First-principles data

Q: What does r²SCAN+U fit to orders, mean field give for FO3V2 [Amm2]?
A: The mean-field estimate of the Curie point from Jij fitted to spin-configuration energies is 310 K.

Q: What does HSE06 give for LaMoN3 [R3c]?
A: The calculated minimum vertical gap between the valence and conduction bands is 2.28 eV.

Task: estimate the r2SCAN result for Na2AgBiO4 [P2/m].
Answer: formation energy from the elements -1.17 eV/atom

Q: What does r²SCAN+U give for CsFe3O4 [I-42d]?
A: The ρ is 3.55 g/cm³ and the energy relative to the most stable decomposition products is 93 meV per atom.

Q: What does r²SCAN+U give for Ba2CoO6Ta [I4/mmm]?
A: The largest atom-resolved magnetic moment is 2.99 μ_B, the magnetization is 0.00 T and the energy of the lowest non-ferromagnetic order relative to the ferromagnetic state is -28 meV per magnetic atom.

Task: estimate the r2SCAN result for TbRhBi [F-43m] (remark: 4f moments left out).
Answer: total magnetic moment per atom 0.00 μB/atom

Q: What does r2SCAN give for CaGa3N3 [P3m1]?
A: The formation energy from the elements is -0.71 eV/atom.

Task: estimate the r²SCAN+rVV10 result for BrClPd [C2].
Answer: formation energy from the elements -0.53 eV/atom

Q: What does r²SCAN+rVV10 give for CaH6Li2Sr [Fm-3m]?
A: The formation energy from the elements is -0.60 eV/atom.

Q: What does HSE06 give for AlAs2LiNa2 [Ibam]?
A: The calculated VBM–CBM gap is 2.01 eV.

Task: estimate the r²SCAN+rVV10 result for IrO3 [Pnma].
Answer: degree of spin polarisation of a current flowing in the best direction 0.0 %, largest altermagnetic splitting between spin-up and spin-down bands 0.00 eV and mean altermagnetic band splitting 0.000 eV

Task: estimate the r²SCAN+rVV10 result for Li7Cr2O2F9 [C2/m].
Answer: largest atom-resolved magnetic moment 2.36 μ_B, magnetization 0.00 T and energy of the lowest non-ferromagnetic order relative to the ferromagnetic state -20 meV per magnetic atom

Q: What does r2SCAN give for CoCs3S3 [C2/c]?
A: The total magnetic moment per atom is 0.00 μB/atom.

Task: estimate the PBE result for Fe2MoO6 [P42/mmc].
Answer: ρ 1.67 g/cm³ and cohesive energy 5.33 eV/atom

Q: What does HSE06 give for AgBiBr2Te [Cmcm]?
A: The calculated minimum vertical gap between the valence and conduction bands is 1.66 eV.

Task: estimate the r²SCAN+U result for LiMnNi2O4 [P1].
Answer: largest atom-resolved magnetic moment 3.46 μ_B, magnetization 0.96 T and energy of the lowest non-ferromagnetic order relative to the ferromagnetic state -39 meV per magnetic atom